First-principles data

gas-phase ion-pair formation e⁻ + Sb(vinyl)Cl2 → SbCl2⁻ + C2H3⁺ + e⁻ | CCSD(T)//ωB97X-D3(BJ) (remark: not checked against measurements; a ground state's spin is unsure) | thermochemical threshold at 0 K 9.57 eV
adsorbed I atom on Co(0001) | r2SCAN+rVV10//rev-vdW-DF2 (remark: the same calculation in rev-vdW-DF2 missed its lab check) | binding energy to the surface (negative if bound) -3.42 eV | formation energy (reference species: HI(g), H₂(g)) -2.33 eV
gas-phase reaction P(OtBu)3 → P(OH)(OtBu)2 + Me2C=CH2 | PBE0-D3(BJ) (remark: not checked against measurements) | one-step enthalpy of the transition state relative to the reactants at 298 K 201.8 kJ mol⁻¹ | entropy change from reactants to transition state at 298 K and 1 bar, one step 18 J/(mol K)
Mo(NH₃)Cl₃* rearrangement to Mo(HCl)(NH₂)Cl₂* over Mo/N-terminated β-Mo₂N(001) | r2SCAN+rVV10//rev-vdW-DF2 (remark: this method puts whole depositions too far uphill) | energy change of the surface reaction, each species adsorbed on its own 1.38 eV
polar Pca2₁ phase of Hf₀.₅Zr₀.₅O₂ with 6.25 cat.% Ge, (111) thin film, in-plane biaxial strain +2%, one Hf₁₅Zr₁₅Ge₂O₆₄ quasirandom supercell, homogeneous ferroelectric switching along the Pbcm path in which O²⁻ penetrates the cation planes | r2SCAN+rVV10 | average displacement of the anions with respect to the cations 0.867 Å | Z* of an anion averaged over its travel -2.04 e
monoclinic HfO2 (P21/c), Mg on Hf's site, charge 0, atom: O with 1 O at 1.50 Å, 1 Mg at 2.06 Å and 1 Hf at 2.19 Å, 2.1 Å from the defect | DFT (r2SCAN) | ground-state q_Bader(O) -0.74 e | change in O Bader charge relative to the perfect crystal 0.55 e
Rh(OAc)₂⁺ + NH₂⁻ channel in the electron-impact ion-pair dissociation of gas-phase Rh(NH₂)(OAc)₂ | r2SCAN-D4//ωB97X-D3(BJ) (remark: not checked against measurements; a ground state's spin is unsure) | thermochemical threshold at 0 K 9.83 eV
RuCp2 adsorbed on fluorinated wurtzite ZnO(10-10), with 11.9 F per nm², coverage 0.75 per nm², intact | HSE06-D3//r2SCAN+rVV10 (remark: not checked against measurements; the surface is metastable, as it has a lower form; a bond of the surface opens) | ΔE_ads (negative means binding) -1.15 eV
a-GaZnO (Ga:Zn = 1:2), O atom (bonded to 1 Ga and 2 Zn; to 1 Ga and 3 Zn without the defect; 3.86 Å from the defect) at interstitial H (charge -1; as a hydroxyl; nearest metals Zn at 2.5 Å, Zn at 2.7 Å, Zn at 2.8 Å, Ga at 2.9 Å and Ga at 3.0 Å) | DFT (r2SCAN) (remark: such values missed their lab check; a learned potential made the glass; it may ionize in a larger cell; metals trap two of the electrons, and in HSE06 such forms are almost never as stable as charge +1) | ¹⁷O NMR quadrupolar coupling parameter C_Q 4.55 MHz | asymmetry η_Q of the quadrupole coupling tensor 0.75
amorphous In-Ga-Zn oxide (In:Ga:Zn = 10:1:1), In atom (bonded to 6 O; 2.97 Å from the defect) at an O vacancy holding two H (charge 0; as two H on metals; the missing O was bonded to 4 In; nearest metals In at 2.1 Å, In at 2.2 Å, In at 2.3 Å, In at 2.3 Å and In at 3.4 Å) | LAK on r2SCAN geometries (remark: such values missed their lab check, which had only other elements; a learned potential made the glass) | C_Q (e²qQ/h) of ¹¹⁵In -177 MHz
CCCHCCHCC on Ru(101̄5) | r2SCAN+rVV10//rev-vdW-DF2 (remark: the same calculation in rev-vdW-DF2 missed its lab check) | formation energy (reference species: CH₄(g), H₂(g)) 8.06 eV
the gas-phase dissociative ionization e⁻ + Si(tBu)Cl2 → SiCl2⁺ + tBu + 2 e⁻ | PBE0-D3(BJ)//ωB97X-D3(BJ) (remark: not checked against measurements) | thermochemical threshold at 0 K 11.20 eV
BN (F-43m), interstitial H, charge +1 | hybrid DFT (HSE06) (remark: from a small supercell, whose images affect the defect strongly; rough, as an atom is too loosely held to be harmonic) | on-site IFC of H (softest axis) 1.9 eV/Å² | on-site force constant of H along the intermediate principal axis 7.7 eV/Å² | on-site force constant of H along the stiffest direction 42.2 eV/Å²
the coherent interface of Al(111) with Ti-terminated TiN(111), matched at 1:1 surface cells, rotated by 0°, TiN strained by -5.6% and -5.6% | DFT (r2SCAN) (remark: not checked against measurements; an idealized interface; the partner is strained, as a thick film wouldn't be) | cleavage work within the aluminum, leaving the interfacial aluminum layer attached 1.93 J/m²
the aqueous reaction H3PO4 + Zr(OH)3(OHf(OH)3) → P(O)(OH)2(OHf(OH)3) + Zr(OH)4, undissociated molecules at 1 mol/L in pure water, no explicit solvent | LC-ωPBE-D3(BJ)/SMD//B3LYP-D4 (remark: checked against only a few measurements) | Δ_rG(25 °C) -25.5 kJ mol⁻¹
interstitial F in amorphous In-Ga oxide (In:Ga = 2:1), charge -1, as a fluoride ion, with F bonded to Ga at 2.04 Å, In at 2.41 Å, In at 2.49 Å | DFT (r2SCAN) (remark: a learned potential made the glass) | highest harmonic vibrational frequency of the defect atoms (host fixed) 331 cm⁻¹ | Bader charge of that F -0.82 e
reaction Cr(PF₃)₃(g) + e⁻ → Cr(PF₃)₂(g) + PF₃⁺(g) + 2e⁻ | r2SCAN-D4//ωB97X-D3(BJ) (remark: not checked against measurements; a ground state's spin is unsure) | thermochemical threshold at 0 K 12.34 eV
dissociative electron attachment to gas-phase SnH₃(SH) yielding SnH₂(SH)⁻ + H | B2GP-PLYP-D3(BJ)//ωB97X-D3(BJ) (remark: not checked against measurements) | thermochemical threshold at 0 K 0.75 eV
alpha-quartz SiO2 (P3221), Hg on Si's site, in its lowest form at each charge | hybrid DFT (HSE06) (remark: a doubtful state; depends on the cell's size; not checked against measurements) | P_min (q = 0), lowest principal value of the elastic dipole tensor P_ij (P > 0 for expansion) -6.1 eV | P_2 (q = 0), elastic dipole tensor eigenvalue with P_1 ≤ P_2 ≤ P_3 (positive for expansion) 10.9 eV | largest eigenvalue of the defect force-dipole tensor at charge 0 (positive when the defect expands the lattice) 20.2 eV
an isolated pair of neutral Xe and Pb atoms, lowest electronic state found, spin-unrestricted | scalar-relativistic r2SCAN (remark: spin-contaminated, so the true ground state's may differ) | net number of unpaired spins at a separation of 0.6 Å 0.00
EtCp adsorbed on Ni(111) | optB88-vdW//rev-vdW-DF2 (remark: the same calculation in rev-vdW-DF2 missed its lab check) | formation energy (reference species: CH₄(g), H₂(g)) 5.27 eV
gaseous InMe2, name: dimethylindium | ωB97X-D3(BJ) | energy of zero-point vibrations 1.897 eV
zirconium oxide (Pca2₁), P_O center, lattice site of multiplicity 4 and Wyckoff letter a, bonded to 3 Zr and 1 O, bond lengths averaging 2.23 Å | r2SCAN with HSE06 band edges (remark: this method missed its lab check on levels) | no-phonon line energy for hole trapping by the defect in charge state -1 3.09 eV | reorganization energy for hole capture by the q = -1 defect 0.90 eV | average phonon energy for hole capture in charge state -1 59 meV | lower bound to the Huang-Rhys S factor for hole capture at a centre in charge state -1 15.4 | classical activation barrier to radiationless hole capture at a centre of charge -1 1.33 eV | emission linewidth at 300 K for hole capture by the -1 charge state 0.60 eV
Ti–Kr pair (neutral atoms, isolated), best candidate found for the electronic ground state | scalar-relativistic r2SCAN | energy of the next electron configuration found above the lowest at 0.3 Å separation 0.15 eV | energy of the next electron configuration found above the lowest at 0.35 Å separation 0.29 eV | energy of the next electron configuration found above the lowest at 0.7 Å separation 0.50 eV | energy of the next electron configuration found above the lowest at 0.8 Å separation 0.32 eV | energy of the next electron configuration found above the lowest at 0.9 Å separation 0.15 eV | energy of the next electron configuration found above the lowest at 1 Å separation 0.29 eV